Calculated properties

Y5Ag2In in I4/mcm, neutral point defect v(In), 32-atom supercell, referenced to the pure elements by r2SCAN => E_f 2.6 eV
Li2MgGeTe4 in I-4, neutral Ge vacancy, 32-atom cell by HSE06 => calculated largest eigenvalue gap in the neighborhood of the Fermi level 1.120 eV, calculated E_LUMO − E_HOMO 1.120 eV
Ni2CuIn in I4/mmm by SevenNet-0 (machine-learned potential) => lowest zone-center optical phonon frequency (negative if imaginary) 127.8 1/cm
Mg8Ga in I4/mmm, point defect Cd(Ga), substitution level 1/8 by PBEsol => substitution energy 0.1 eV
ZnGaBi in F-43m, (110) surface, 4.6 Å film by rev-vdW-DF2 (remark: doubtful) => electron work function 4.1 eV
Na3TaS4 in I-42m, point defect Ca(Na) (site 1 of 2), substitution level 1/15 by r²SCAN+D3(BJ)-ATM => total magnetic moment per cell 1 Bohr magnetons, max. atomic spin moment m_s 0.126 Bohr magnetons
Ba3Li2ZnCd3Ga6 in C2 by PBEsol => formation enthalpy -0.3 eV/atom
(10-10) Fe3Co2Pt surface in P-3m1, 14.0 Å slab by r2SCAN => net magnetic moment μ 2.3 μB/atom
MgZnS2 in Pnma, (010) surface, 7.3 Å film by PBEsol (remark: doubtful: the cells may differ in a second way, such as a distortion that only some of them made, so their differences needn't come from the stated change) => ionization potential (IP) 6.2 eV
Ca3Al2Ge4 in C2/m, (110) surface, 15.4 Å film by BLYP (remark: doubtful: it includes the strain energy of another functional's geometry) => surface energy per unit area 0.6 J m-2
(010) InAuAs2 surface in C2/m, 5.5 Å slab by HSE06 (remark: doubtful) => D(E) averaged from about 0.2 eV below to about 0.2 eV above E_F 0.247 states/eV per atom
Mg2HfGa5 in P-1 by HISS (remark: doubtful) => D(E) averaged from about 0.4 eV below to about 0.4 eV above E_F 0.292 states/eV per atom
TiPdIn in P63/mmc by PET-OMAD-S (machine-learned potential) => lowest zone-center optical phonon frequency (negative if imaginary) 56.63 1/cm
Ti4SbN2S in P-6m2, (11-20) surface, 7.9 Å film by HSEsol => electron work function 3.9 eV
ramsdellite TiO2 in Pnma, Ag substituting for Ti, 1 in 8 by PBEsol+SOC => total magnetic moment per cell 0.996 Bohr magnetons, max. atomic spin moment m_s 0.333 Bohr magnetons, maximum absolute m_orb over all atomic sites 0.041 Bohr magnetons
CaCuIn2 in Cmcm, point defect Sr(Ca), substitution level 1/8 by r2SCAN => D(E) averaged from about 0.4 eV below to about 0.4 eV above E_F 0.315 states/eV per atom
(100) WRh3 surface in I4/mmm, 5.7 Å slab by PBEsol => electron work function 4.9 eV
Al5NP4 in I-4 by HSE06 => calculated energy gap 2.2 eV
Mg2Y in I41/amd, point defect Ta(Y), substitution level 1/8 by r²SCAN+SOC (remark: doubtful: it includes the strain energy of another functional's geometry) => substitution energy 1.9 eV
(10-10) Sc6RuGa2 surface in P-62m, 13.2 Å slab by r2SCAN => mean NN distance 2.758 Å, slab thickness between the outermost nuclei 11.54 Å, shortest interatomic distance d_min 2.591 Å
(11-20) Sc2SbS surface in R-3m, 9.5 Å slab by HSE06 => electron work function 3.6 eV
(11-20) Ag3Al4 surface in R-3m, 7.4 Å slab by PBEsol => surface energy per unit area 1.1 J m-2
(11-20) In5As2Sb3 surface in R-3m, 4.1 Å slab by LDA => electron work function 4.6 eV
Mo2CrPtN in P4/mmm, neutral point defect v(Pt), 30-atom supercell, referenced to the pure elements by PBEsol => E_f 3.0 eV
MnAgIn2Se4 in I-42m, point defect Sb(Se), substitution level 1/16 by LDA => D(E) averaged from about 0.4 eV below to about 0.4 eV above E_F 0.329 states/eV per atom, spin polarization around the Fermi energy -48.44 %, total magnetic moment per cell 18.02 Bohr magnetons, max. atomic spin moment m_s 4.016 Bohr magnetons
Mn2FeCo in R3m by r2SCAN => net magnetic moment μ 3.0 μB/atom
Fr3Cu3As2 in R-3m, point defect Ge(As), substitution level 1/8 by r²SCAN+D3(BJ)-ATM => total magnetic moment per cell 1 Bohr magnetons, max. atomic spin moment m_s 0.156 Bohr magnetons
Au in Im-3m, Ge substituting for Au, 1 in 32 by r2SCAN => D(E) averaged from about 0.4 eV below to about 0.4 eV above E_F 0.277 states/eV per atom
Pd2B in Pnnm, C substituting for B, 1 in 8 by r²SCAN+SOC (remark: doubtful: it includes the strain energy of another functional's geometry) => substitution energy 1.9 eV
Zr4NbZn3 in P4/mmm by SOGGA => D(E) averaged from about 0.4 eV below to about 0.4 eV above E_F 0.860 states/eV per atom
Cs2Te3 in Immm by LDA => calculated minimum direct band gap 0.507 eV
CaPd2Sn, (001)-cut slab, thickness ≈ 11 Å, indices referred to the ordered cell, Sr substituted for the outermost Ca by PBEsol => D(E) averaged from about 0.2 eV below to about 0.2 eV above E_F 0.394 states/eV per atom